Calculated properties

compound & space group & method & result & experiment \\
\hline
Zn(N$_3$)$_2$ & C2, monoclinic & HSE06 & calculated least direct gap 5.30 eV; density 2.36 g/cm³; energy above competing phases 483 meV/atom & - \\
Ba$_3$Fe$_2$WO$_9$ & P6$_3$mc, hexagonal & HSE06 & calculated least direct gap 3.63 eV & - \\
Mg$_4$CdS$_5$ & I$\bar{4}$m2, tetragonal & HSE06 & calculated least direct gap 3.74 eV; calculated band gap with spin-orbit coupling 3.71 eV & - \\
cubic SrTiO$_3$ & - & HSE06 & calculated least direct gap 3.71 eV; calculated band gap with spin-orbit coupling 3.32 eV & smallest direct gap = 3.75 eV (cubic perovskite, Γ-Γ), band gap = 3.2 eV (298 K) \\
scheelite-type PbWO$_4$ & I4$_1$/a, tetragonal & HSE06 & calculated least direct gap 4.55 eV & band gap = 3.9 eV (scheelite) \\
CaAg$_2$Se$_2$ & P$\bar{3}$m1, trigonal & HSE06 & calculated least direct gap 1.49 eV & - \\
MgCd$_2$Se$_3$ & Imm2, orthorhombic & HSE06 & calculated least direct gap 2.11 eV; calculated band gap with spin-orbit coupling 1.99 eV; density 4.80 g/cm³; energy above competing phases 3 meV/atom & - \\
SrNi4O8 & R-3m & r²SCAN & calculated least direct gap 0.24 eV; calculated band gap with spin-orbit coupling 0.23 eV & - \\
CaSnGeO$_5$ & C2/c, monoclinic & HSE06 & calculated least direct gap 4.53 eV & - \\
CdAu2SnSeS3 & Cm & HSE06 & calculated least direct gap 1.28 eV & - \\
Bi$_2$Si$_2$O$_7$ & C2/m, monoclinic & HSE06 & calculated least direct gap 3.56 eV; calculated band gap with spin-orbit coupling 3.01 eV; density 6.35 g/cm³; energy above competing phases 60 meV/atom & - \\
CuCd$_2$GaS$_4$ & Pmn2$_1$, orthorhombic & HSE06 & calculated least direct gap 1.95 eV; calculated band gap with spin-orbit coupling 1.95 eV & - \\
Cu$_2$InSe$_2$S & C2/m, monoclinic & HSE06 & calculated least direct gap 0.27 eV; density 5.36 g/cm³; energy above competing phases 65 meV/atom & - \\
Tl$_2$Ag$_2$GeTe$_4$ & Ibam, orthorhombic & HSE06 & calculated least direct gap 0.80 eV; calculated band gap with spin-orbit coupling 0.18 eV & - \\
KCu$_2$TaSe$_4$ & Ama2, orthorhombic & HSE06 & calculated least direct gap 2.57 eV; calculated band gap with spin-orbit coupling 2.53 eV & - \\
NaAgF4 & I4/mcm & HSE06 & calculated least direct gap 3.50 eV & - \\